DFT results

Compound  Symmetry  Method  Remark  Result
Nb₅TaZr₂S₁₂  #1  hybrid DFT (HSE06)  -  ρ_calc 4.745 g/cm^3; mean nearest-neighbour distance 2.432 Å; unit-cell edge length a 7.816 Å; b lattice parameter 7.818 Å; unit-cell edge length c 7.822 Å; mean distance between the S site and its first-shell neighbors 2.524 Å
PtMn₅  #65  DFT-PBEsol  doubtful  min. optical phonon freq. at Γ (imag. as negative) 137.2 1/cm
AlInBSb₃  #156  DFT (r2SCAN)  without LO-TO splitting  maximum zone-center phonon frequency (no LO-TO splitting) 525 1/cm
TiZrHfSe₆  #156  HSE06+D3(BJ)  -  calculated band gap 0.29 eV
Au₃SbSeTe₃  #160  vdW-DF3-opt1  -  average volume per atom 25.8 Å³/atom
NbZrHf₂N₄  #99  DFT (r2SCAN)  -  D(E) averaged from about 0.2 eV below to about 0.2 eV above EF 0.341 states/eV per atom
HgZnCd₂Be₂S₆  #8  DFT-PBEsol  -  average volume per atom 20.1 Å³/atom
Ti2CN  P3m1  DFT-PBEsol  -  intrinsic resistivity at 300 K 19.0 uOhm cm